DFT results

We ran r2SCAN+rVV10 on the NbRu(111)/BaCu₂S₂(100) interface and found that its shortest distance across is 2.33 Å and its interface dipole is -0.000808 eV. We ran r2SCAN+rVV10 on P63/mmc Ru(10-10) on I-42d MgSiAs2(110) and found that its shortest distance across is 2.36 Å and its interface dipole is 0.339 eV.